## NbWS2Te2 (space group P3m1, trigonal), +1% uniaxial strain along [1-100], other dimensions held
PBE results
density of electronic states g(E) within roughly 0.2 eV on either side of the Fermi level: 0.629 states/eV per atom

## ordered Hf1.5Zr0.5N (space group Amm2, orthorhombic), +1.5% biaxial strain in the (100) plane, other dimensions held
PBE results
remark: doubtful
strain energy Es: 9.444 meV atom⁻¹

## Au5HCl4 (space group I4/mmm, tetragonal), at 1.5 GPa
r²SCAN+D3(BJ) results
ΔV/V0: -6.547 %

## ScSbSe3 (space group Pnma, orthorhombic)
PBEsol+D3(BJ)-ATM results
remark: doubtful: it includes the strain energy of another functional's geometry
formation energy per atom: -0.96 eV per atom